1. beta-nickel(II) oxalate: r2SCAN+U rms displacement of Ni along the a axis at 298 K 0.062 Å, root-mean-square displacement of nickel atoms along b at 298 K 0.087 Å, u_rms of Ni along c at 298 K 0.086 Å, rms displacement of C along the a axis at 298 K 0.066 Å, root-mean-square displacement of carbon atoms along b at 298 K 0.081 Å, u_rms of C along c at 298 K 0.080 Å
2. hexagonal Ni2SbTe2 (space group No. 194): r2SCAN+rVV10 u_rms of Ni along c at 298 K 0.095 Å, √⟨u_⊥c²⟩ of Ni at 298 K 0.086 Å, u_rms of Sb along c at 298 K 0.099 Å, √⟨u_⊥c²⟩ of Sb at 298 K 0.076 Å, u_rms of Te along c at 298 K 0.094 Å, √⟨u_⊥c²⟩ of Te at 298 K 0.088 Å
3. TmPS (space group Pnma): r2SCAN meta-GGA rms displacement of Tm along the a axis at 298 K 0.069 Å, root-mean-square displacement of thulium atoms along b at 298 K 0.068 Å, u_rms of Tm along c at 298 K 0.078 Å, rms displacement of P along the a axis at 298 K 0.087 Å, root-mean-square displacement of phosphorus atoms along b at 298 K 0.080 Å, u_rms of P along c at 298 K 0.079 Å
4. orthorhombic sodium aluminum iodide (space group No. 62): r2SCAN+rVV10 rms displacement of I along the a axis at 298 K 0.194 Å, root-mean-square displacement of iodine atoms along b at 298 K 0.213 Å, u_rms of I along c at 298 K 0.193 Å
5. monoclinic YVF5 (yttrium vanadium fluoride) (space group No. 15): r2SCAN+U rms displacement of F along the a axis at 298 K 0.133 Å, root-mean-square displacement of fluorine atoms along b at 298 K 0.130 Å, u_rms of F along c at 298 K 0.135 Å
6. HfTiS4 (space group P2/m): r2SCAN+rVV10 rms displacement of S along the a axis at 298 K 0.087 Å, root-mean-square displacement of sulfur atoms along b at 298 K 0.081 Å, u_rms of S along c at 298 K 0.091 Å
7. monoclinic FeAsO4 (space group P21/c): r2SCAN+U rms displacement of Fe along the a axis at 298 K 0.078 Å, root-mean-square displacement of iron atoms along b at 298 K 0.076 Å, u_rms of Fe along c at 298 K 0.075 Å, rms displacement of As along the a axis at 298 K 0.073 Å, root-mean-square displacement of arsenic atoms along b at 298 K 0.066 Å, u_rms of As along c at 298 K 0.076 Å
8. triclinic lithium ditungstate (space group No. 2): r2SCAN meta-GGA rms displacement of Li along the a axis at 298 K 0.127 Å, root-mean-square displacement of lithium atoms along b at 298 K 0.113 Å, u_rms of Li along c at 298 K 0.141 Å, rms displacement of W along the a axis at 298 K 0.075 Å, root-mean-square displacement of tungsten atoms along b at 298 K 0.081 Å, u_rms of W along c at 298 K 0.092 Å